Task: estimate the PBE-D3(BJ) result for SiO2 with the ATS framework at 305 K and 8 bar.
Answer: energy relative to quartz 10.2 kJ/mol per T